Simulation summary

amorphous mixed oxide of indium, gallium and zinc in the atomic proportions 2:1:1, Zn atom (bonded to 4 O; to 5 O without the defect; 2.02 Å from the defect) at an O vacancy (charge 0; the missing O was bonded to 1 In, 1 Ga and 1 Zn; nearest metals Ga at 1.4 Å, In at 1.8 Å, Zn at 2.0 Å, In at 3.6 Å and In at 3.8 Å) by r2SCAN (remark: such values missed their lab check; a learned potential made the glass; the sign means little, as η is near 1) → quadrupole coupling C_Q of ⁶⁷Zn -16.7 MHz, field-gradient asymmetry η 0.91
low-density non-crystalline InGaZnO₄ (mass density 5.24 g/cm³), Zn atom (bonded to 3 O; to 4 O without the defect; 2.62 Å from the defect) at an O vacancy holding two H (charge +2; as one H on metal and a hydroxyl; the missing O was bonded to 2 Ga and 2 Zn; nearest metals Ga at 1.8 Å, Ga at 1.9 Å, Zn at 2.6 Å, Zn at 3.4 Å and Zn at 3.6 Å) by r2SCAN (remark: such values missed their lab check; a learned potential made the glass; includes a lasting rearrangement of the glass) → quadrupole coupling C_Q of ⁶⁷Zn 54.0 MHz, field-gradient asymmetry η 0.44
amorphous mixed oxide of indium, gallium and zinc in the atomic proportions 2:1:2, Zn atom (bonded to 3 O at 1.86 to 1.89 Å), defect-free, quenched sample 1 by r2SCAN (remark: such values missed their lab check; a learned potential made the glass) → quadrupole coupling C_Q of ⁶⁷Zn 56.0 MHz, field-gradient asymmetry η 0.14
In-Zn-O in the amorphous phase (In:Zn at. ratio 1:3), Zn atom (bonded to 4 O; to 5 O without the defect; 2.59 Å from the defect) at interstitial H (charge +1; as a hydroxyl; nearest metals Zn at 2.5 Å, Zn at 2.5 Å, Zn at 2.6 Å, Zn at 2.6 Å and Zn at 2.6 Å) by LAK on r²SCAN geometries (remark: such values missed their lab check; a learned potential made the glass; includes a lasting rearrangement of the glass) → quadrupole coupling C_Q of ⁶⁷Zn -16.2 MHz
amorphous mixed oxide of indium, gallium and zinc in the atomic proportions 1:2:1, Zn atom (bonded to 5 O; to 4 O without the defect; 3.95 Å from the defect) at an O vacancy holding two H (charge 0; as two H on metals; the missing O was bonded to 1 In, 2 Ga and 1 Zn; nearest metals Zn at 1.9 Å, Ga at 2.0 Å, In at 2.2 Å, Ga at 3.0 Å and Ga at 3.2 Å) by HSE06 on r²SCAN geometries (remark: such values missed their lab check; a learned potential made the glass; includes a lasting rearrangement of the glass) → quadrupole coupling C_Q of ⁶⁷Zn -20.5 MHz
amorphous In-Ga-Zn oxide (In:Ga:Zn = 2:2:1), Zn atom (bonded to 4 O at 1.91 to 2.13 Å), defect-free, quenched sample 5 by r²SCAN with semicore states (remark: such values missed their lab check; a learned potential made the glass) → quadrupole coupling C_Q of ⁶⁷Zn -21.8 MHz
amorphous mixed oxide of indium, gallium and zinc in the atomic proportions 1:1:4, Zn atom (bonded to 4 O; 3.27 Å from the defect) at an O vacancy holding two H (charge +2; as one H on metal and a hydroxyl; the missing O was bonded to 1 Ga and 2 Zn; nearest metals Ga at 1.8 Å, Zn at 1.9 Å, Zn at 2.9 Å, Ga at 3.3 Å and Zn at 3.4 Å) by r2SCAN (remark: such values missed their lab check; a learned potential made the glass) → quadrupole coupling C_Q of ⁶⁷Zn 26.1 MHz, field-gradient asymmetry η 0.79
amorphous mixed oxide of indium, gallium and zinc in the atomic proportions 5:1:6, Zn atom (bonded to 4 O; 2.42 Å from the defect) at interstitial H (charge -1; as H on metal; nearest metals Ga at 1.6 Å, Ga at 2.4 Å, Zn at 2.4 Å, Zn at 2.9 Å and In at 3.2 Å) by r2SCAN (remark: such values missed their lab check; a learned potential made the glass; usually not the lowest form at this charge) → quadrupole coupling C_Q of ⁶⁷Zn 10.4 MHz, field-gradient asymmetry η 0.74
In-Zn-O in the amorphous phase (In:Zn at. ratio 1:2), Zn atom (bonded to 4 O; 3.15 Å from the defect) at interstitial H (charge -1; as H on metal; nearest metals In at 1.9 Å, In at 1.9 Å, In at 3.1 Å, Zn at 3.1 Å and Zn at 3.2 Å) by LAK on r²SCAN geometries (remark: such values missed their lab check; a learned potential made the glass; usually not the lowest form at this charge) → quadrupole coupling C_Q of ⁶⁷Zn 17.1 MHz
Ga-Zn-O in the amorphous phase (Ga:Zn at. ratio 1:5), Zn atom (neighbours O at 1.97, 2.03 and 2.30 Å; H at 1.56 Å; nearest metal Zn at 2.70 Å; 1.56 Å from the defect) at interstitial H (charge -1; as H on metal; nearest metals Zn at 1.6 Å, Zn at 2.7 Å, Zn at 2.8 Å, Zn at 3.0 Å and Zn at 3.2 Å) by HSE06 on r²SCAN geometries (remark: such values missed their lab check; a learned potential made the glass; usually not the lowest form at this charge; includes a lasting rearrangement of the glass) → quadrupole coupling C_Q of ⁶⁷Zn -35.5 MHz, field-gradient asymmetry η 0.76
In-Zn-O in the amorphous phase (In:Zn at. ratio 1:1), Zn atom (bonded to 4 O at 1.92 to 2.04 Å), defect-free, quenched sample 1 by r²SCAN with semicore states (remark: such values missed their lab check; a learned potential made the glass) → quadrupole coupling C_Q of ⁶⁷Zn 18.7 MHz
Ga-Zn-O in the amorphous phase (Ga:Zn at. ratio 5:1), Zn atom (bonded to 4 O; to 5 O without the defect; 2.21 Å from the defect) at an O vacancy (charge 0; the missing O was bonded to 2 Ga and 2 Zn; nearest metals Zn at 1.6 Å, Ga at 1.6 Å, Zn at 2.2 Å, Ga at 2.3 Å and Ga at 3.2 Å) by LAK on r²SCAN geometries (remark: such values missed their lab check; a learned potential made the glass) → quadrupole coupling C_Q of ⁶⁷Zn 14.0 MHz
amorphous mixed oxide of indium, gallium and zinc in the atomic proportions 10:1:1, Zn atom (bonded to 5 O at 1.91 to 2.43 Å), defect-free, quenched sample 2 by HSE06 on r²SCAN geometries (remark: such values missed their lab check; a learned potential made the glass; the sign means little, as η is near 1) → quadrupole coupling C_Q of ⁶⁷Zn 20.8 MHz
amorphous mixed oxide of indium, gallium and zinc in the atomic proportions 1:3:6, Zn atom (bonded to 4 O; 2.47 Å from the defect) at interstitial H (charge -1; as a hydroxyl; nearest metals Zn at 2.5 Å, Zn at 2.5 Å, Zn at 2.6 Å, Zn at 2.8 Å and Zn at 3.0 Å) by LAK on r²SCAN geometries (remark: such values missed their lab check; a learned potential made the glass; it may ionize in a larger cell; metals trap two of the electrons, and in HSE06 such forms are almost never as stable as charge +1) → quadrupole coupling C_Q of ⁶⁷Zn -20.3 MHz
amorphous mixed oxide of indium, gallium and zinc in the atomic proportions 4:2:3, Zn atom (bonded to 5 O at 2.02 to 2.20 Å), defect-free, quenched sample 1 by LAK on r²SCAN geometries (remark: such values missed their lab check; a learned potential made the glass) → quadrupole coupling C_Q of ⁶⁷Zn 15.0 MHz
amorphous mixed oxide of indium, gallium and zinc in the atomic proportions 3:1:2, Zn atom (bonded to 4 O; 2.72 Å from the defect) at interstitial H (charge -1; as a hydroxyl; nearest metals Ga at 2.4 Å, In at 2.6 Å, Zn at 2.7 Å, In at 2.7 Å and In at 2.9 Å) by r2SCAN (remark: such values missed their lab check; a learned potential made the glass; metals trap two of the electrons, and in HSE06 such forms are almost never as stable as charge +1; includes a lasting rearrangement of the glass) → quadrupole coupling C_Q of ⁶⁷Zn 20.3 MHz, field-gradient asymmetry η 0.79
amorphous In-Ga-Zn oxide (In:Ga:Zn = 1:3:2), Zn atom (bonded to 4 O; 3.70 Å from the defect) at interstitial H (charge +1; as a hydroxyl; nearest metals Ga at 2.3 Å, Zn at 2.7 Å, In at 2.7 Å, Ga at 2.9 Å and In at 2.9 Å) by HSE06 on r²SCAN geometries (remark: such values missed their lab check; a learned potential made the glass; the sign means little, as η is near 1) → quadrupole coupling C_Q of ⁶⁷Zn 22.3 MHz
Ga-Zn-O in the amorphous phase (Ga:Zn at. ratio 1:1), Zn atom (bonded to 4 O; 2.44 Å from the defect) at interstitial H (charge +1; as a hydroxyl; nearest metals Zn at 2.3 Å, Zn at 2.4 Å, Zn at 2.5 Å, Zn at 2.8 Å and Zn at 3.2 Å) by HSE06 on r²SCAN geometries (remark: such values missed their lab check; a learned potential made the glass) → quadrupole coupling C_Q of ⁶⁷Zn 27.7 MHz
amorphous mixed oxide of indium, gallium and zinc in the atomic proportions 1:1:2, Zn atom (bonded to 3 O; to 4 O without the defect; 2.43 Å from the defect) at an O vacancy (charge 0; the missing O was bonded to 1 In and 3 Zn; nearest metals In at 1.6 Å, Zn at 1.8 Å, Zn at 2.3 Å, Zn at 2.4 Å and Ga at 3.6 Å) by HSE06 on r²SCAN geometries (remark: such values missed their lab check; a learned potential made the glass) → quadrupole coupling C_Q of ⁶⁷Zn 46.8 MHz
amorphous mixed oxide of indium, gallium and zinc in the atomic proportions 2:1:3, Zn atom (bonded to 4 O; 3.45 Å from the defect) at an O vacancy holding one H (charge -1; as H on metal; the missing O was bonded to 2 In and 1 Zn; nearest metals Zn at 1.8 Å, In at 2.1 Å, In at 2.3 Å, In at 3.3 Å and In at 3.4 Å) by LAK on r²SCAN geometries (remark: such values missed their lab check; a learned potential made the glass; metals trap two of the electrons, and in HSE06 such forms are almost never as stable as charge +1; includes a lasting rearrangement of the glass) → quadrupole coupling C_Q of ⁶⁷Zn -13.8 MHz
amorphous mixed oxide of indium, gallium and zinc in the atomic proportions 3:1:1, Zn atom (bonded to 5 O at 2.03 to 2.15 Å), defect-free, quenched sample 1 by LAK on r²SCAN geometries (remark: such values missed their lab check; a learned potential made the glass) → quadrupole coupling C_Q of ⁶⁷Zn 18.7 MHz
amorphous In-Ga-Zn oxide (In:Ga:Zn = 5:1:3), Zn atom (bonded to 4 O at 1.92 to 2.00 Å), defect-free, quenched sample 2 by LAK on r²SCAN geometries (remark: such values missed their lab check; a learned potential made the glass; the sign means little, as η is near 1) → quadrupole coupling C_Q of ⁶⁷Zn 19.3 MHz